DFT-HSE06 gives CuGa2O2(PO4) (space group C2/m) a formation energy per atom of -1.90 eV per atom. DFT-r2SCAN gives NiAlSi (space group R$\bar{3}$m) a magnetic moment per atom of 0.00 μ_B/atom. r2SCAN+rVV10 predicts that GaPHF (space group P$\bar{3}$m1) has a magnetic moment per atom of 0.00 μ_B/atom. DFT-r2SCAN gives Zr$_2$Nb$_2$Mn$_3$Fe$_3$Si$_2$ (space group P$\bar{6}$m2) a calculated density of 7.29 g/cc, an energy relative to competing phases of 79 meV/atom, an atomization energy per atom of 5.12 eV per atom and a total DOS at the Fermi energy of 0.68 per eV per atom. DFT-r2SCAN predicts that SnSi$_2$P$_3$ (space group P4/m) has a V/N of 30.3 Å3/atom. DFT-HSE06 predicts that BaSrZrO$_4$ (space group Pnma) has a magnetic moment per atom of 0.00 μ_B/atom. DFT-r2SCAN gives Ag$_3$Au$_6$Zn (space group P2$_1$/m) a magnetic moment per atom of 0.00 μ_B/atom. DFT-r2SCAN gives aluminum monophosphide (space group Fd$\bar{3}$) a magnetic moment per atom of 0.00 μ_B/atom. DFT-r2SCAN predicts that K$_4$CaI$_6$ (space group R$\bar{3}$c) has a bulk elastic modulus of 12 GPa. DFT-r2SCAN predicts that the Sc$_3$GaO$_6$ (0001) surface (space group R$\bar{3}$) has a surface energy per unit area of 1.58 J/m². DFT-r2SCAN gives the (010) surface of M'-YTaO4 (space group P2/c) (against: SiC) an IE (semilocal DFT) of 7.88 eV and an electron affinity (semilocal DFT) of 3.24 eV. r2SCAN+D4 gives Sb$_8$Te (space group P$\bar{3}$m1) a calculated density of 6.88 g/cc, an energy relative to competing phases of 58 meV/atom and a total DOS at the Fermi energy of 0.61 per eV per atom. DFT-r2SCAN gives Ti$_{12}$O$_{23}$(O$_2$) (space group Cm) a modulus of elasticity in shear of 61 GPa and a tensile modulus of 166 GPa. DFT-PBEsol predicts that the (110) surface of BaPdSi (space group P213) has a surface energy per unit area of 0.94 J/m². r2SCAN+rVV10 gives the (110) surface of Cs2TlAgCl6 (space group Fm-3m) an ionization energy of 6.58 eV. r2SCAN+rVV10 predicts that Sn$_2$SbSe$_6$ (space group P$\bar{3}$1m) has a calculated density of 5.78 g/cc, an energy relative to competing phases of 27 meV/atom, an atomization energy per atom of 3.23 eV per atom and a total DOS at the Fermi energy of 0.37 per eV per atom.